Calculated properties

Task: estimate the DD-r²SCAN result for C on O's site next to a vacancy of O in monoclinic HfO2 (P21/c) (on the O site with 4 Hf neighbours at a mean 2.20 Å and the O site with 3 Hf neighbours at a mean 2.08 Å, net spin 0 μB at charge +2 and 1 μB at charge +1, in a metastable form at charge +2) (remark: one charge is never the lowest (negative U)).
Answer: mass-weighted displacement ΔQ between the charge states (+2/+1) 5.78 amu^½ Å and largest displacement of an atom between the charge states (+2/+1) 0.65 Å

Task: estimate the DD-r²SCAN result for substitutional titanium on the lanthanum site (Ti_La) in A-type La2O3 (net spin 0 μB at charge +1 and 1 μB at charge 0).
Answer: mass-weighted displacement ΔQ between the charge states (+1/0) 2.68 amu^½ Å and largest displacement of an atom between the charge states (+1/0) 0.16 Å

Q: What does DFT-r2SCAN give for substitutional platinum on the titanium site (Pt_Ti) in rutile TiO2 (P42/mnm) (net spin 1 μB at charge -1 and 0 μB at charge -2) (remark: the spin is unsure; depends on the cell's size)?
A: The mass-weighted displacement ΔQ between the charge states (-1/-2) is 0.82 amu^½ Å and the largest displacement of an atom between the charge states (-1/-2) is 0.03 Å.

Task: estimate the DFT-HSE06 result for interstitial O near the interface of SiO2 on the polar faces of 4H-SiC (3.1 Å into the amorphous SiO2 from interface 1, the Si face, (0001), of 4H-SiC against SiO2, bonded to 1 O + 1 Si at charge 0, bonded to 2 Si at charge -2) (remark: one site in one model; a metastable level; this method missed its lab check; includes rebonding).
Answer: mass-weighted displacement ΔQ between the charge states (0/-1) 11.0 amu^½ Å

Q: What does HISS give for Cu on B's site in zinc-blende BN (net spin 1 μB at charge -1 and 0 μB at charge -2)?
A: The mass-weighted displacement ΔQ between the charge states (-1/-2) is 0.45 amu^½ Å and the largest displacement of an atom between the charge states (-1/-2) is 0.06 Å.

Q: What does HISS give for the vacancy-carbon pair (v_O–C_O) in alpha-quartz SiO2 (net spin 0 μB at charge +2 and 1 μB at charge +1) (remark: an unsure charge correction)?
A: The mass-weighted displacement ΔQ between the charge states (+2/+1) is 2.35 amu^½ Å and the largest displacement of an atom between the charge states (+2/+1) is 0.23 Å.

Q: What does DFT-HSE06 give for an interstitial H defect in the near-interface region of an amorphous Al2O3/bixbyite In2O3(001) stack (2.6 Å into the bixbyite In2O3 from interface 2, bonded to 1 O at charge +1, bonded to 1 Al + 1 In at charge -1) (remark: one site in one model; one charge is only metastable; not converged with the cell's size; its depth differs with its charge; this method missed its lab check; includes rebonding)?
A: The mass-weighted displacement ΔQ between the charge states (+1/-1) is 18.1 amu^½ Å.

Q: What does HISS give for substitutional carbon on the oxygen site (C_O) in cassiterite (SnO2) (net spin 1 μB at charge +5 and 0 μB at charge +4, in a metastable form at charge +5) (remark: it has rearranged away from the named sites; one charge is never the lowest (negative U); the same atoms are lower as another defect; an unsure charge correction)?
A: The mass-weighted displacement ΔQ between the charge states (+5/+4) is 4.92 amu^½ Å and the largest displacement of an atom between the charge states (+5/+4) is 0.40 Å.

Task: estimate the DD-r²SCAN result for the vacancy-germanium pair (v_O–Ge_Al) in sapphire (Al2O3) (net spin 0 μB at charge +3 and 1 μB at charge +2, in a metastable form at charge +2) (remark: one charge is never the lowest (negative U); the pair isn't bound at some charges).
Answer: mass-weighted displacement ΔQ between the charge states (+3/+2) 2.09 amu^½ Å and largest displacement of an atom between the charge states (+3/+2) 0.17 Å

Task: estimate the DFT-r2SCAN result for substitutional fluorine on the oxygen site (F_O) in zircon-type HfSiO4 (net spin 0 μB at charge +1 and 1 μB at charge 0) (remark: one charge is never the lowest (negative U)).
Answer: mass-weighted displacement ΔQ between the charge states (+1/0) 4.82 amu^½ Å and largest displacement of an atom between the charge states (+1/0) 0.70 Å

Q: What does DFT-HSE06 give for substitutional arsenic on the oxygen site (As_O) in monoclinic ZrO2 (P21/c) (on the O site with 3 Zr neighbours at a mean 2.09 Å, net spin 0 μB at charge +5 and 1 μB at charge +4, in a metastable form at charge +4) (remark: it has rearranged away from the named sites; one charge is never the lowest (negative U))?
A: The mass-weighted displacement ΔQ between the charge states (+5/+4) is 2.56 amu^½ Å and the largest displacement of an atom between the charge states (+5/+4) is 0.17 Å.

Task: estimate the DFT-HSE06 result for an O vacancy near the interface of nitrided SiO2 on Si0.75Ge0.25(110) strained to Si (3.4 Å into the amorphous SiO2 from interface 1, at a site bonded to 2 Si) (remark: one site in one model; one charge is only metastable; this method missed its lab check; includes rebonding).
Answer: mass-weighted displacement ΔQ between the charge states (+1/0) 12.0 amu^½ Å

Task: estimate the DFT-HSE06 result for interstitial C near the interface of HfO2/SiO2 on Si(001) (model 2) (0.1 Å into the amorphous SiO2 from interface 3, the second interface of SiO2 with HfO2, bonded to 2 O + 1 Si at charge +2, bonded to 1 Hf + 1 O + 1 Si at charge -1) (remark: one site in one model; a metastable level; includes a wider rearrangement of the stack; not converged with the cell's size; this method missed its lab check).
Answer: mass-weighted displacement ΔQ between the charge states (+2/+1) 4.7 amu^½ Å

Task: estimate the DFT-r2SCAN result for the vacancy-indium pair (v_Zn–In_Zn) in B4 ZnO (net spin 1 μB at charge 0 and 0 μB at charge -1).
Answer: mass-weighted displacement ΔQ between the charge states (0/-1) 1.06 amu^½ Å and largest displacement of an atom between the charge states (0/-1) 0.05 Å

Task: estimate the DD-r²SCAN result for the oxygen-oxygen pair (O_i–O_N) in β-Si3N4 (on the N site with 3 Si neighbours at a mean 1.74 Å, net spin 1 μB at charge -2 and 0 μB at charge -3) (remark: one charge is never the lowest (negative U)).
Answer: mass-weighted displacement ΔQ between the charge states (-2/-3) 5.74 amu^½ Å and largest displacement of an atom between the charge states (-2/-3) 1.07 Å

Q: What does DFT-r2SCAN give for the vacancy-calcium pair (v_Ga–Ca_Ga) in wurtzite GaN (net spin 1 μB at charge -1 and 2 μB at charge -2, in a metastable form at charge -2) (remark: one charge is never the lowest (negative U); the pair isn't bound at some charges; one charge would lose its carrier to a band)?
A: The mass-weighted displacement ΔQ between the charge states (-1/-2) is 3.20 amu^½ Å and the largest displacement of an atom between the charge states (-1/-2) is 0.31 Å.

Task: estimate the DFT-HSE06 result for B interstitial near the Si(001) interface with Si4O5N2 (0.5 Å into the amorphous Si4O5N2 from interface 2, bonded to 1 O + 2 Si at charge +1, bonded to 1 N + 1 O + 1 Si at charge -1) (remark: one site in one model; includes a wider rearrangement of the stack; its depth differs with its charge; this method missed its lab check; includes rebonding).
Answer: mass-weighted displacement ΔQ between the charge states (+1/-1) 13.2 amu^½ Å

Task: estimate the DFT-HSE06 result for the vacancy-sulfur pair (v_As–S_As) in zinc-blende GaAs (F-43m) (net spin 0 μB at charge +2 and 1 μB at charge +1) (remark: one charge is never the lowest (negative U); the pair isn't bound at some charges).
Answer: mass-weighted displacement ΔQ between the charge states (+2/+1) 8.86 amu^½ Å and largest displacement of an atom between the charge states (+2/+1) 0.79 Å

Task: estimate the DD-r²SCAN result for the carbon-arsenic pair (C_Ge–As_Ge) in diamond-cubic Ge (Fd-3m) (net spin 0 μB at charge +1 and 1 μB at charge 0) (remark: the pair isn't bound at some charges).
Answer: mass-weighted displacement ΔQ between the charge states (+1/0) 5.46 amu^½ Å and largest displacement of an atom between the charge states (+1/0) 0.60 Å

Task: estimate the DFT-HSE06 result for an O vacancy near the interface of amorphous La2O3 on amorphous SiO2 (4.6 Å into the amorphous SiO2 from interface 2, at a site bonded to 2 Si) (remark: one site in one model; this method missed its lab check; includes rebonding).
Answer: mass-weighted displacement ΔQ between the charge states (0/-2) 13.5 amu^½ Å

Q: What does DFT-HSE06 give for an N vacancy near the interface of Al2O3 on Al0.25Ga0.75N(0001) (6.1 Å into the Al0.25Ga0.75N from interface 2, the N face, (000-1), of Al0.25Ga0.75N against Al2O3, at a site bonded to 1 Al + 3 Ga) (remark: one site in one model; this method missed its lab check; includes rebonding)?
A: The mass-weighted displacement ΔQ between the charge states (+3/+1) is 7.4 amu^½ Å.

Task: estimate the DFT-HSE06 result for P on In's site in zinc-blende InP (F-43m) (net spin 1 μB at charge +1 and 0 μB at charge 0, in a metastable form at charge 0).
Answer: mass-weighted displacement ΔQ between the charge states (+1/0) 3.20 amu^½ Å and largest displacement of an atom between the charge states (+1/0) 0.16 Å

Q: What does DFT-HSE06 give for an O vacancy near the interface of amorphous Al2O3 on ZnO(11-20) (3.8 Å into the ZnO from interface 1, at a site bonded to 4 Zn) (remark: one site in one model; this method missed its lab check; includes rebonding)?
A: The mass-weighted displacement ΔQ between the charge states (+2/0) is 12.7 amu^½ Å.

Q: What does DFT-r2SCAN give for substitutional palladium on the gallium site (Pd_Ga) in zinc-blende GaP (net spin 2 μB at charge +1 and 3 μB at charge 0) (remark: the spin is unsure)?
A: The mass-weighted displacement ΔQ between the charge states (+1/0) is 1.20 amu^½ Å and the largest displacement of an atom between the charge states (+1/0) is 0.06 Å.

Task: estimate the DFT-HSE06 result for O_As near the Al2O3/As-terminated In0.5Ga0.5As(001) interface (4.4 Å into the In0.5Ga0.5As from interface 1, the upper As-terminated (001) face of In0.5Ga0.5As against Al2O3, at a site bonded to 2 Ga + 2 In) (remark: one site in one model; a metastable level; includes a wider rearrangement of the stack; this method missed its lab check; includes rebonding).
Answer: mass-weighted displacement ΔQ between the charge states (0/-1) 16.1 amu^½ Å

Task: estimate the DD-r²SCAN result for the oxygen-carbon pair (O_i–C_i) in 4H-SiC (P63mc) (net spin 1 μB at charge +1 and 0 μB at charge 0).
Answer: mass-weighted displacement ΔQ between the charge states (+1/0) 2.10 amu^½ Å and largest displacement of an atom between the charge states (+1/0) 0.41 Å

Task: estimate the DFT-HSE06 result for an O vacancy near the interface of orthorhombic Hf0.5Zr0.5O2(100) on amorphous Al2O3 (4.6 Å into the orthorhombic Hf0.5Zr0.5O2 from interface 2, at a site bonded to 1 Hf + 2 Zr) (remark: one site in one model; this method missed its lab check; includes rebonding).
Answer: mass-weighted displacement ΔQ between the charge states (0/-2) 7.1 amu^½ Å

Task: estimate the HISS result for La on Hf's site in HfZrO4 (Pc) (net spin 3 μB at charge +2 and 2 μB at charge +1) (remark: the same atoms are lower as another defect; the spin is unsure).
Answer: mass-weighted displacement ΔQ between the charge states (+2/+1) 3.33 amu^½ Å and largest displacement of an atom between the charge states (+2/+1) 0.17 Å

Task: estimate the DFT-r2SCAN result for the fluorine-platinum pair (F_i–Pt_Si) in diamond cubic Si (net spin 0 μB at charge +1 and 1 μB at charge 0, in a metastable form at charge 0) (remark: it has rearranged away from the named sites).
Answer: mass-weighted displacement ΔQ between the charge states (+1/0) 1.59 amu^½ Å and largest displacement of an atom between the charge states (+1/0) 0.09 Å

Q: What does DFT-HSE06 give for oxygen vacancy near the interface of (0001)-oriented GaN with HfO2 (0.8 Å into the amorphous HfO2 from interface 1, the Ga face, (0001), of GaN against HfO2, at a site bonded to 1 Ga + 2 Hf) (remark: one site in one model; includes a wider rearrangement of the stack; not converged with the cell's size; a lower structure may be missing; this method missed its lab check; includes rebonding)?
A: The mass-weighted displacement ΔQ between the charge states (+2/0) is 18.0 amu^½ Å.

Q: What does DFT-r2SCAN give for P on N's site in wurtzite AlN (P63mc) (net spin 0 μB at charge +4 and 1 μB at charge +3) (remark: it has rearranged away from the named sites; the same atoms are lower as another defect; an unsure charge correction; one charge would lose its carrier to a band)?
A: The mass-weighted displacement ΔQ between the charge states (+4/+3) is 5.03 amu^½ Å and the largest displacement of an atom between the charge states (+4/+3) is 0.72 Å.

Task: estimate the DFT-HSE06 result for O interstitial near the o-Hf0.5Zr0.5O2(100)/a-SiO2 interface (0.5 Å into the amorphous SiO2 from interface 2, bonded to 1 O + 1 Zr at charge 0, bonded to 1 Hf + 1 Si + 1 Zr at charge -2) (remark: one site in one model; this method missed its lab check; includes rebonding).
Answer: mass-weighted displacement ΔQ between the charge states (0/-2) 10.5 amu^½ Å